First-principles data

Crystal  Space group  System  Functional  Remark  Result
interstitial B at the Σ5 (310)[001] symmetric tilt grain boundary in L12 Al3Sc  -  one solute atom per 1.06 nm²  RPBE  not checked against measurements  Rice-Wang change in cleavage work per impurity atom (negative when embrittling), impurity left in place on cleavage 0.34 eV
diamond cubic Si  Fd-3m, No. 227  C_Si–N_Si center, charge 0, spin 1/2, about C3v symmetry, nucleus: Si with 4 Si at 2.35 to 2.40 Å, 3.74 Å from the atom with the most spin, mean of 6 alike  HSE06  sensitive to the k-mesh; the isotropic part lacks core polarization  ²⁹Si isotropic hyperfine coupling constant -8.89 MHz; A_dip(²⁹Si) (A∥ = A_iso + 2A_dip) -1.65 MHz
tetragonal HfO2 (P42/nmc) whose cation sites are 6.25% Y and 6.25% Gd and whose O sites are 3.12% vacant for charge compensation  -  stress-free, one quasi-random Hf28Y2Gd2O62 cell  r²SCAN+rVV10  not checked against measurements; the tetragonal cell is distorted, and is tetragonal only on average  min(apc, bpc, cpc) 5.110 Å; second-longest pseudocubic lattice parameter 5.111 Å; maximum pseudocubic lattice parameter 5.128 Å
β-phase Si3N4(0001) (areal densities: OH 6.0 nm⁻², NH 6.0 nm⁻²)  -  ordered monolayer of the silanetriol C2H8O3Si (O-H* + R-Si(OH)3 → O-Si(OH)2R* + H2O, R = ethyl), 2 molecules per nm², 1 per cell  optB88-vdW on rev-vdW-DF2 geometries  this kind of calculation missed its lab check; such changes were mostly too negative; the silanes aren't cross-linked  work function shift relative to the uncoated surface, from the vacuum potential step in the absence of band bending -0.82 eV